Computed values

r2SCAN predicts that Sn2ZnMgSr (No. 119) has a dip position in the reflection spectrum of 400 nm and a dip reflectivity R_dip of 53 %.